Calculated properties

TaNb12Au3 [Pmmm, orthorhombic] was studied in DFT (r2SCAN), where its average volume per atom equals 17.9 Å³/atom.

Within DFT (r2SCAN), Zn7In6 [R-3m] is found to have an average volume per atom of 20.6 Å³/atom.

Within r2SCAN+rVV10, C10H11BrN4 [P-1, triclinic] is found to have a m* of holes at 5° from the normal to (001) of 2.6 m_0 and an effective hole mass parallel to b of 11 m_0.

Within DFT (r2SCAN), MgScON [P4/mmm, tetragonal] is found to have an effective mass of electrons of 0.30 m_0.

Within DFT (r2SCAN), La3CoIn [Pm-3m, cubic] is found to have an average volume per atom of 29.8 Å³/atom.

Within r2SCAN+U, MnP4O12 [Pbcn, orthorhombic] is found to have an electron effective mass along a of 7.8 m_0, an electron effective mass me* along the c direction of 16 m_0 and an effective mass of electrons along the crystallographic b axis of 29 m_0.

Within DFT (r2SCAN), RbGe3NbO9 [P-6c2, hexagonal] is found to have a Bader volume averaged over Rb sites of 27.7 Å3, a Bader volume averaged over Ge sites of 7.9 Å3, a Bader volume averaged over Nb sites of 8.8 Å3 and a Bader volume averaged over O sites of 16.9 Å3.

Within r2SCAN+rVV10, LiCuUTe3 [P21/m, monoclinic] is found to have a formation energy of -0.81 eV/atom.

Ba2AcSbO6 [R-3, rhombohedral] was studied in DFT (r2SCAN), where its formation energy equals -2.81 eV/atom.

Within hybrid DFT (HSE06), La3SbPN [P21/m, monoclinic] is found to have a calculated band gap Eg of 0.09 eV.

Within DFT (r2SCAN), Ni6Pt5Ga [Immm, orthorhombic] is found to have a bulk resistivity times mean free path along the axis where the product is largest of 12.2 ×10⁻¹⁶ Ω m² and a transport spin polarization of 53 %.

Within DFT (r2SCAN), Y4AgSe3 [Cmmm, orthorhombic] is found to have a silver 4d density of states at the Fermi energy per eV per silver atom of 0.051, an yttrium 4d density of states at the Fermi energy per eV per yttrium atom of 0.99 and a selenium 4p density of states at the Fermi energy per eV per selenium atom of 0.10.